formula	space group	case	functional	remark	result
WRuIrCo	Pmmm	-	r2SCAN	-	electronic DOS in a window of about ±0.2 eV centered on the Fermi energy 0.481 states/eV per atom; ⟨v_F⟩ 4.996 10⁵ m/s
PdNi3	Fm-3m, no. 225	at 2.5 gigapascals	r2SCAN	-	electronic DOS in a window of about ±0.2 eV centered on the Fermi energy 1.018 states/eV per atom; ⟨v_F⟩ 3.630 10⁵ m/s; spin polarization P close to the Fermi level -72.10 %; maximum spin magnetic moment on a single atom 0.805 Bohr magnetons
MoSi2-type AlAu2	-	-	PBEsol	-	electronic DOS in a window of about ±0.2 eV centered on the Fermi energy 0.236 states/eV per atom; ⟨v_F⟩ 11.58 10⁵ m/s
NbHf2VC4	Pmmm, no. 47	-3% (001) biaxial strain	r2SCAN	-	electronic DOS in a window of about ±0.2 eV centered on the Fermi energy 0.329 states/eV per atom; mean in-plane stress (negative in compression) -20.32 GPa
Ni2SrSb2	P-4m2, no. 115	-	r2SCAN+rVV10	doubtful	electronic DOS in a window of about ±0.2 eV centered on the Fermi energy 0.489 states/eV per atom
TlGaTe2 (thallium gallium ditelluride)	R-3m, no. 166	-	PBEsol	-	electronic DOS in a window of about ±0.2 eV centered on the Fermi energy 0.352 states/eV per atom; polarization-averaged intraband plasma energy 4.129 eV; free-carrier plasma energy in the ab plane 3.988 eV; ω_p ∥ c 4.398 eV; direction-averaged resistivity scaling figure of merit (ρ_0λ) 22.03 10⁻¹⁶ Ω m²; ρλ perpendicular to the c-axis 23.54 10⁻¹⁶ Ω m²
Ge5Sn3	Pmm2	-	TPSS	doubtful	electronic DOS in a window of about ±0.2 eV centered on the Fermi energy 0.041 states/eV per atom
AlB2-type yttrium diboride	-	-	TPSS	-	electronic DOS in a window of about ±0.2 eV centered on the Fermi energy 0.325 states/eV per atom; ⟨v_F⟩ 6.115 10⁵ m/s
HfV2Si	Fm-3m, no. 225	-	PBE	doubtful	electronic DOS in a window of about ±0.2 eV centered on the Fermi energy 0.972 states/eV per atom; ⟨v_F⟩ 1.864 10⁵ m/s
MoGeSi	I4mm, no. 107	+3% (001) biaxial strain	PBE	doubtful	electronic DOS in a window of about ±0.2 eV centered on the Fermi energy 0.122 states/eV per atom
GaInSb2	Pmmn, no. 59	at 4 gigapascals	RPBE	-	electronic DOS in a window of about ±0.2 eV centered on the Fermi energy 0.422 states/eV per atom
PdPt6Li	P4/mmm, no. 123	-2% [001] uniaxial strain	PW91	-	electronic DOS in a window of about ±0.2 eV centered on the Fermi energy 1.048 states/eV per atom